First-principles data

Zn₂SSe (P3m1, #156) | Stillinger-Weber (force field) | atomic volume: 21.3 Å3/atom
LaCu (Pm3̄m, #221) | LDA | atomic volume: 22.2 Å3/atom